crystal & method & remark & result \\
\hline
melt-quenched amorphous 74.7SiO$_{2}$·20SrO·5.3La$_{2}$O$_{3}$ & r2SCAN with HSE06's shift & a learned potential made the glass & n(633 nm) 1.612 \\
melt-quenched amorphous 65SiO$_{2}$·25ZrO$_{2}$·5MgO·5TiO$_{2}$ & r2SCAN & a learned potential made the glass & static k value 7.89 \\
melt-quenched amorphous As$_{9}$Se$_{91}$ & r2SCAN with HSE06's shift & a learned potential made the glass & n(1550 nm) 2.638 \\
melt-quenched amorphous 44SnO$_{2}$·29SiO$_{2}$·27ZnO & r2SCAN & a learned potential made the glass & static k value 10.4 \\
melt-quenched amorphous (SnO$_{2}$)$_{0.693}$(Ga$_{2}$O$_{3}$)$_{0.163}$(In$_{2}$O$_{3}$)$_{0.144}$ & r2SCAN & a learned potential made the glass & static k value 14.1 \\
melt-quenched amorphous 56.1GeO$_{2}$·27.3Bi$_{2}$O$_{3}$·16.5La$_{2}$O$_{3}$ & r2SCAN+rVV10 & a learned potential made the glass & density 6.497 g/cm^3; E-modulus 56.7 GPa; cation coordination number (mean) 5.29; mean bond length 2.208 Å; energy of formation -2.08 eV per atom \\
melt-quenched amorphous 81ZrO$_{2}$·19Al$_{2}$O$_{3}$ & r2SCAN+rVV10 & a learned potential made the glass & density 4.888 g/cm^3; E-modulus 139 GPa; cation coordination number (mean) 5.96; mean bond length 2.055 Å; energy of formation -3.51 eV per atom \\
melt-quenched amorphous 27.4In$_{2}$O$_{3}$·38.2ZnO·17.8SnO$_{2}$·16.6ZrO$_{2}$ & r2SCAN+rVV10 & a learned potential made the glass & density 6.366 g/cm^3; E-modulus 117 GPa; cation coordination number (mean) 5.45; mean bond length 2.104 Å; energy of formation -2.02 eV per atom \\